KNb12C8Se8 [P3m1] / DFT-r2SCAN / bulk elastic modulus: 54 GPa
2H-AuAlO₂ / DFT-r2SCAN / bulk elastic modulus: 195 GPa
Mg2Hg2TeSe3 [C2] / r²SCAN+rVV10 / bulk elastic modulus: 48 GPa
intermetallic MnCo₃Al₂ [P4/mmm] / DFT-r2SCAN / bulk elastic modulus: 184 GPa
Na2Ba5Mg3H18 [R-3] / DFT-r2SCAN / bulk elastic modulus: 33 GPa
Li₂Ca₄SiTe₃ [Pmmn] / DFT-r2SCAN / bulk elastic modulus: 37 GPa
VO₂(OH)·H₂O [Pc] / r²SCAN+D4 / bulk elastic modulus: 42 GPa
Sc₂SiTe [Cmcm] / DFT-r2SCAN / bulk elastic modulus: 49 GPa
zirconium tin oxide Zr₂SnO₆ [P4₂/mnm] / DFT-r2SCAN / bulk elastic modulus: 210 GPa
Cu3MoAsSe3 [Cmc21] / DFT-r2SCAN / bulk elastic modulus: 43 GPa
Ge5Te2S8 [I-4] / DFT-r2SCAN / bulk elastic modulus: 20 GPa
LaZr₄(CN₂)₂N₅ [R3m] / DFT-r2SCAN / bulk elastic modulus: 159 GPa